BiSbSn2O7 [Imma] was studied in LAK (remark: doubtful: it includes the strain energy of another functional's geometry), where its ΔE_f equals -1.68 eV atom⁻¹.

Sn2CGe [P-4m2] was studied in r2SCAN, where its lattice constant a equals 3.931 angstrom and its lattice constant c equals 5.663 angstrom.